{"compound": "Au-Ga compound AuGa2", "space_group": "Fm-3m", "method": "r²SCAN", "remark": "not checked against measurements", "product of bulk resistivity and electron mean free path, ρ₀λ, for constant mean free path [×10⁻¹⁶ Ω m²]": 10.5}
{"compound": "gas-phase dissociative ionization e⁻ + SiMe(NH2)2 → Si(NH2)2 + CH3⁺ + 2 e⁻", "method": "B2GP-PLYP-D3(BJ)//ωB97X-D3(BJ)", "remark": "not checked against measurements", "minimum energy thermochemically required for the reaction at 0 K [eV]": 11.39}